First-principles data

Al6 Cu2 Ir1 Ru3 (P4mm) | vdW-DF2 | DOS within ~0.4 eV of E<sub>F</sub>: 0.427 states/eV per atom
Fe5 Ni7 Pt4 (Pmmm), substitutional zinc on the nickel site (ZnNi) (site 1 of 5), 7.14% Zn-doped | DFT-PBEsol | DOS within ~0.4 eV of E<sub>F</sub>: 0.898 states/eV per atom | electron spin polarization in an energy window around E<sub>F</sub>: -49.65 % | total spin magnetic moment of the cell: 40.66 μB | largest atomic spin magnetic moment: 3.028 μB
C1 Ga4 N3 Zr8 (P-3m1), neutral vacant zirconium site (VZr) (site 1 of 4), cell size N<sub>atoms</sub> = 48 | r²SCAN+D3(BJ) | DOS within ~0.4 eV of E<sub>F</sub>: 0.341 states/eV per atom
BaCuAs (P63/mmc), neutral As-on-Cu antisite, 24-atom cell | hybrid DFT (HSE06) | DOS within ~0.4 eV of E<sub>F</sub>: 0.099 states/eV per atom
Cu2ZnGeSTe3 (Cm), Hg substituting for Zn, 1 in 4 | hybrid DFT (HSE06) | DOS within ~0.4 eV of E<sub>F</sub>: 0.015 states/eV per atom
VB3 (R-3m), neutral B vacancy (4-fold site), 32-atom cell | DFT (r2SCAN) | DOS within ~0.4 eV of E<sub>F</sub>: 0.296 states/eV per atom
Cu2 Ir1 (P-3m1), substitutional cobalt on the copper site (CoCu), 1 in every 18 substituted | DFT-PBEsol | DOS within ~0.4 eV of E<sub>F</sub>: 0.772 states/eV per atom | electron spin polarization in an energy window around E<sub>F</sub>: -10.81 % | total spin magnetic moment of the cell: 1.905 μB | largest atomic spin magnetic moment: 1.438 μB
Al3 Cr1 (I4/mmm) | DFT (r2SCAN) | DOS within ~0.4 eV of E<sub>F</sub>: 0.283 states/eV per atom | largest atomic spin magnetic moment: 2.861 μB